* Ca2ZrPbO6 (Fm-3m, cubic): DFT (PBEsol) (remark: doubtful) hole eff. mass (directional harmonic avg.) 1.276 m_e
* ZnSiN2 (zinc silicon nitride) (R3m, rhombohedral): B3LYP calculated smallest direct gap 2.581 eV